At the PBEsol level, WRu4 (I4/m) shows a volume of 13.8 Å^3/atom.